With DFT-r2SCAN, we obtain for a neutral Sb-site vacancy ($\mathrm{V_{Sb}}$) (6-fold site) in orthorhombic Ba$_2$HgSb$_2$ (Cmc2$_1$) (vs. pure elements, 30 atoms/cell) (remark: doubtful) an energy of formation of 1.64 eV.

Calculations on a neutral B interstitial in Ag3GaTe4 (I-42m) (32-atom cell, from the pure elements) with SOGGA (remark: doubtful: it includes the strain energy of another functional's geometry) yield an energy of formation of 1.43 eV.

Calculations on a neutral Y-on-Te antisite defect ($\mathrm{Y_{Te}}$) in tetragonal Y$_5$SnTe$_4$ (I4/m) (vs. pure elements, 30 atoms/cell) with PET-OMAD-S (machine-learned potential) yield an energy of formation of 5.41 eV.

With OFR2, we obtain for a neutral Zr-on-Hf antisite in HfZrGe2O8 (Pm) (48-atom cell, from the pure elements) (remark: doubtful: it includes the strain energy of another functional's geometry) an energy of formation of 0.50 eV.

Calculations on a neutral Se vacancy (site 1 of 3) in HfTaSe3Te (P3m1) (24-atom cell, from the pure elements) with rVV10 yield an energy of formation of 3.66 eV.

Calculations on a neutral Mn-site vacancy ($\mathrm{V_{Mn}}$) in tetragonal Mn$_2$AlSi (P4/mmm) (vs. pure elements, 32 atoms/cell) with r²SCAN+rVV10 (remark: doubtful: it includes the strain energy of another functional's geometry) yield an energy of formation of 0.16 eV.

With PET-OMAD-S (machine-learned potential), we obtain for a neutral Pd-site vacancy ($\mathrm{V_{Pd}}$) (site 3 of 3) in orthorhombic Pd$_5$Au$_2$Cu (Pbam) (vs. pure elements, 32 atoms/cell) an energy of formation of 1.30 eV.

Calculations on a neutral Ge-site vacancy ($\mathrm{V_{Ge}}$) (site 1 of 3) in monoclinic SnGe$_5$Te$_6$ (Pm) (vs. pure elements, 24 atoms/cell) with DFT-PBEsol (remark: doubtful) yield an energy of formation of 0.57 eV.